| Formula | Space group | Case | Theory | Remark | Result |
|---|---|---|---|---|---|
| rhombohedral HgZnTe2 | R3m | +1.2% biaxial strain in the (11-20) plane | MACE-MPA-0 (machine-learned potential) | - | lowest q = 0 optical phonon frequency ν_opt (minus sign if imaginary) 31.79 cm⁻¹ |
| orthorhombic InAlPAs | Pmm2 | - | PET-MAD-S 1.6 (machine-learned potential) | - | formation energy -0.5 eV atom⁻¹ |
| orthorhombic BaMn4InO7 | Cmc21 | - | PBE+U | - | average volume per atom 15 A^3/atom |
| tetragonal Mg3SeTe2 | I-4m2 | - | DFT (LDA) | - | average electron effective mass 0.18 m0 |
| CsTlF3 | Pm-3m | - | SevenNet-0 (machine-learned potential) | - | VRH shear modulus G 15.75 GPa; Young's modulus E in the Hill approximation 41.61 GPa; elastic modulus C11 67.97 GPa; elastic modulus C12 24.02 GPa; elastic modulus C44 12.58 GPa; νH 0.321 |
| Ba2TiSnO6 | Fm-3m | - | DFT (LDA) | - | ε(0) 27 |
| tetragonal Sn2SSe | P4/mmm | on the lattice of Cd2SSe | DFT-PBE | without LO-TO splitting | highest Γ-point phonon frequency 146 cm⁻¹ |
| orthorhombic GeSiO4 | Cmmm | +4.5% shear strain between [001] and [010] | DFT-PBE | - | theoretical minimum direct band gap 2.665 eV |